| Compound | Space group | Method | Result | experimental value |
|---|---|---|---|---|
| TiBCl | No. 164 | r²SCAN+rVV10 | density 3.87 g/cm³; energy above competing phases 30 meV/atom; cohesive energy 5.67 eV/atom; states at Fermi level 0.24 per eV per atom | - |
| 4H-gallium mononitride | - | r²SCAN+rVV10 | density 6.15 g/cm³; energy above competing phases -686 meV/atom; cohesive energy 4.62 eV/atom | GaN (wurtzite, P63mc): density = 6.15 g/cm³ (300 K), cohesive energy = 4.64 eV per atom |
| Ti₂GaN | No. 194 | r²SCAN+rVV10 | density 5.82 g/cm³; energy above competing phases -39 meV/atom; cohesive energy 5.79 eV/atom; states at Fermi level 0.40 per eV per atom | density = 5.75 g/cm³ (theoretical density from lattice parameters) |
| HfPdSb | No. 62 | DFT (r2SCAN) | density 11.64 g/cm³; energy above competing phases 117 meV/atom; cohesive energy 4.96 eV/atom; states at Fermi level 0.33 per eV per atom | - |
| Li₂Mo₃Ir₁₅ | No. 65 | DFT (r2SCAN) | density 18.79 g/cm³; energy above competing phases 18 meV/atom; cohesive energy 6.62 eV/atom; states at Fermi level 0.63 per eV per atom | - |
| Ag₂ZnSiO₄ | No. 7 | DFT (r2SCAN) | density 5.97 g/cm³; energy above competing phases 15 meV/atom; cohesive energy 4.51 eV/atom | - |
| K6CaTeSe3 | P63mc | r²SCAN+rVV10 | density 2.67 g/cm³; energy above competing phases 22 meV/atom; cohesive energy 3.11 eV/atom | - |
| FeRh3 | P63/mmc | DFT (r2SCAN) | density 11.25 g/cm³; energy above competing phases 23 meV/atom; states at Fermi level 0.82 per eV per atom | - |
| MoPN | No. 156 | DFT (r2SCAN) | density 6.36 g/cm³; energy above competing phases 6 meV/atom | - |
| Na3Be4As4 | P-6m2 | DFT-PBE | density 2.94 g/cm³; energy above competing phases 105 meV/atom; cohesive energy 2.98 eV/atom; states at Fermi level 0.34 per eV per atom | - |
| CaCdSi₂O₆ | No. 15 | DFT (r2SCAN) | density 4.15 g/cm³; energy above competing phases 23 meV/atom; cohesive energy 5.75 eV/atom | - |
| LaMgNi₃Cu | No. 160 | DFT (r2SCAN) | density 7.40 g/cm³; energy above competing phases -6 meV/atom; cohesive energy 4.15 eV/atom; states at Fermi level 0.28 per eV per atom | - |
| NaTl3 | Pm-3m | DFT (r2SCAN) | density 9.44 g/cm³; energy above competing phases 8 meV/atom; cohesive energy 1.92 eV/atom; states at Fermi level 0.56 per eV per atom | - |
| wolframite-type scandium orthoniobate | - | DFT (r2SCAN) | density 4.80 g/cm³; energy above competing phases -54 meV/atom; cohesive energy 6.98 eV/atom | - |
| Hf₂NBr₂ | No. 164 | r²SCAN+rVV10 | density 9.28 g/cm³; energy above competing phases 92 meV/atom; cohesive energy 5.76 eV/atom; states at Fermi level 0.25 per eV per atom | - |
| CsPbPS4 | Pnma | r²SCAN+rVV10 | density 4.30 g/cm³; energy above competing phases -50 meV/atom; cohesive energy 3.68 eV/atom | - |
| Ge2TeO6 | P-31m | DFT (r2SCAN) | density 6.22 g/cm³; energy above competing phases 114 meV/atom; cohesive energy 4.46 eV/atom | - |
| Na2MgHgP | P4/nmm | r²SCAN+rVV10 | density 4.18 g/cm³; energy above competing phases 92 meV/atom; cohesive energy 2.14 eV/atom; states at Fermi level 0.17 per eV per atom | - |
| NiCu₄Zn | No. 65 | DFT (r2SCAN) | density 9.11 g/cm³; energy above competing phases 21 meV/atom; cohesive energy 3.68 eV/atom; states at Fermi level 0.32 per eV per atom | - |
| LiAl₇ | No. 225 | DFT (r2SCAN) | density 2.54 g/cm³; energy above competing phases 14 meV/atom; cohesive energy 3.37 eV/atom; states at Fermi level 0.35 per eV per atom | - |
| CaAs | No. 194 | r²SCAN+rVV10 | density 3.71 g/cm³; energy above competing phases 27 meV/atom; cohesive energy 3.90 eV/atom; states at Fermi level 0.23 per eV per atom | - |
| Rb2Ga2Sb2O7 | P-3m1 | DFT (r2SCAN) | density 4.46 g/cm³; energy above competing phases -38 meV/atom; cohesive energy 4.32 eV/atom | - |
| LiPdAgSb | F-43m | DFT (r2SCAN) | density 8.31 g/cm³; cohesive energy 3.16 eV/atom; states at Fermi level 0.292 per eV per atom | - |
| Ba2Pt3O8 | R-3m | DFT (r2SCAN) | density 8.10 g/cm³; energy above competing phases 60 meV/atom; cohesive energy 4.79 eV/atom | - |